Computed values

Compound  Symmetry  Case  Method  Electron affinity [eV]
tetragonal lithium hexafluoroplatinate(IV) (Li2PtF6)  P4_2/mnm, No. 136  (100) facet, 9.3 Å thick film  GGA-PBEsol  7.9